Simulation summary

Co1 Ge1 Ni2 Pt1 Si1 (Imm2, no. 44) by SOGGA (remark: doubtful: it includes the strain energy of another functional's geometry) → formation energy referenced to the P4mm phases of CoPtNi2Ge2 and CoPtNi2Si2 6.665 meV/atom